Computed values

FeSn(BO3)2 (#2) by r2SCAN+U => magnetization M 0.0 μB/atom
hexagonal BaVS3 by r2SCAN meta-GGA => magnetization M 0.2 μB/atom
La5FeRe3O16 (#2) by r2SCAN+U => magnetization M 0.1 μB/atom
Ba3La2PuTe6 (C2/m) by r2SCAN+rVV10 => magnetization M 0.5 μB/atom